First-principles data

Sc₂NiGa [P4/mmm, tetragonal] by r²SCAN (remark: doubtful: differences from other cells or methods may come from unequal k-meshes, smearings or other settings) -> G_VRH 45.92 GPa, isotropic Young's modulus in the Voigt–Reuss–Hill (VRH) scheme 119.4 GPa, elastic stiffness coefficient c11 148.2 GPa, elastic stiffness coefficient c12 71.46 GPa, elastic stiffness coefficient c13 82.32 GPa, elastic stiffness coefficient c33 125.7 GPa
LaCuPO [R-3m] by MACE-MPA-0 (machine-learned potential) -> G_VRH 47.40 GPa, isotropic Young's modulus in the Voigt–Reuss–Hill (VRH) scheme 124.8 GPa, elastic stiffness coefficient c11 174.1 GPa, elastic stiffness coefficient c12 85.92 GPa, elastic stiffness coefficient c13 74.90 GPa, elastic stiffness coefficient c33 200.8 GPa
In₇Sn₂ [P-31m, trigonal] by MACE-MPA-0 (machine-learned potential) -> G_VRH 3.80 GPa, isotropic Young's modulus in the Voigt–Reuss–Hill (VRH) scheme 10.97 GPa, elastic stiffness coefficient c11 41.23 GPa, elastic stiffness coefficient c12 29.64 GPa, elastic stiffness coefficient c13 26.60 GPa, elastic stiffness coefficient c33 43.77 GPa
Li₂Ba₇Sn₂P₁₂O₄₀ [P-1, triclinic] by MACE-MPA-0 (machine-learned potential) -> G_VRH 21.30 GPa, isotropic Young's modulus in the Voigt–Reuss–Hill (VRH) scheme 53.46 GPa, ν_H 0.255, aggregate compressional wave velocity V_P 4.119 km/s, speed of sound (shear waves, polycrystal) 2.362 km/s, Debye characteristic temperature from elastic data 314.2 K
Mg₂Co₅O₇ [Imm2, orthorhombic] by PET-OMat-S (machine-learned potential) -> G_VRH 37.68 GPa, isotropic Young's modulus in the Voigt–Reuss–Hill (VRH) scheme 102.4 GPa, ν_H 0.358, aggregate compressional wave velocity V_P 6.235 km/s, speed of sound (shear waves, polycrystal) 2.929 km/s, Debye characteristic temperature from elastic data 425.3 K
NiFe₈Pt [Cmmm, orthorhombic] by PET-OMat-S (machine-learned potential) -> G_VRH 38.45 GPa, isotropic Young's modulus in the Voigt–Reuss–Hill (VRH) scheme 107.0 GPa, ν_H 0.391, aggregate compressional wave velocity V_P 4.718 km/s, speed of sound (shear waves, polycrystal) 1.994 km/s, Debye characteristic temperature from elastic data 292.9 K
ScSbTe [P4/nmm, tetragonal] by GGA-PBEsol -> G_VRH 36.12 GPa, isotropic Young's modulus in the Voigt–Reuss–Hill (VRH) scheme 92.82 GPa, elastic stiffness coefficient c11 119.5 GPa, elastic stiffness coefficient c12 75.26 GPa, elastic stiffness coefficient c13 32.63 GPa, elastic stiffness coefficient c33 130.0 GPa
AuNi2IO6 [R3], on the lattice of AgNi2IO6 by PET-OMat-S (machine-learned potential) -> G_VRH 32.18 GPa, isotropic Young's modulus in the Voigt–Reuss–Hill (VRH) scheme 88.68 GPa, elastic stiffness coefficient c11 204.1 GPa, elastic stiffness coefficient c12 113.6 GPa, elastic stiffness coefficient c13 77.10 GPa, elastic stiffness coefficient c33 164.1 GPa
Fe₂Ni₃Pd₄ [C2/m, monoclinic] by EAM (force field) -> G_VRH 46.83 GPa, isotropic Young's modulus in the Voigt–Reuss–Hill (VRH) scheme 128.1 GPa, ν_H 0.368, aggregate compressional wave velocity V_P 4.706 km/s, speed of sound (shear waves, polycrystal) 2.152 km/s, Debye characteristic temperature from elastic data 306.9 K
Ta₂Ga₃ [P-1, triclinic] by PET-MAD-S 1.6 (machine-learned potential) -> G_VRH 84.01 GPa, isotropic Young's modulus in the Voigt–Reuss–Hill (VRH) scheme 207.2 GPa, ν_H 0.233, aggregate compressional wave velocity V_P 4.555 km/s, speed of sound (shear waves, polycrystal) 2.686 km/s, Debye characteristic temperature from elastic data 349.6 K
CrAu₅ [C2/m, monoclinic] by PET-OMat-S (machine-learned potential) -> G_VRH 24.89 GPa, isotropic Young's modulus in the Voigt–Reuss–Hill (VRH) scheme 65.99 GPa, ν_H 0.326, aggregate compressional wave velocity V_P 2.416 km/s, speed of sound (shear waves, polycrystal) 1.229 km/s, Debye characteristic temperature from elastic data 158.2 K
C₁₄H₂₀MnN₂S₁₀ [P-1, triclinic] by rVV10 -> G_VRH 5.29 GPa, isotropic Young's modulus in the Voigt–Reuss–Hill (VRH) scheme 13.91 GPa, maximum local spin moment 4.361 μ_B, ν_H 0.315
V₂CS [P6₃/mmc, hexagonal] by PET-MAD-S 1.6 (machine-learned potential) -> G_VRH 107.3 GPa, isotropic Young's modulus in the Voigt–Reuss–Hill (VRH) scheme 268.4 GPa, elastic stiffness coefficient c11 304.8 GPa, elastic stiffness coefficient c12 112.9 GPa, elastic stiffness coefficient c13 106.5 GPa, elastic stiffness coefficient c33 355.1 GPa
Zr7Cr6 [R-3m] by MACE-MPA-0 (machine-learned potential) -> G_VRH 27.83 GPa, isotropic Young's modulus in the Voigt–Reuss–Hill (VRH) scheme 76.91 GPa, elastic stiffness coefficient c11 155.7 GPa, elastic stiffness coefficient c12 112.8 GPa, elastic stiffness coefficient c13 73.72 GPa, elastic stiffness coefficient c33 149.2 GPa
YSc₃O₆ [R-3, rhombohedral] by MACE-MPA-0 (machine-learned potential) -> G_VRH 71.16 GPa, isotropic Young's modulus in the Voigt–Reuss–Hill (VRH) scheme 180.4 GPa, elastic stiffness coefficient c11 292.1 GPa, elastic stiffness coefficient c12 111.5 GPa, elastic stiffness coefficient c13 56.33 GPa, elastic stiffness coefficient c33 181.5 GPa
CrNiSn [F-43m, cubic] by PET-OMat-S (machine-learned potential) (remark: not the ground state) -> G_VRH 31.91 GPa, isotropic Young's modulus in the Voigt–Reuss–Hill (VRH) scheme 83.85 GPa, elastic stiffness coefficient c11 121.4 GPa, elastic stiffness coefficient c12 51.93 GPa, elastic stiffness coefficient c44 30.16 GPa, ν_H 0.314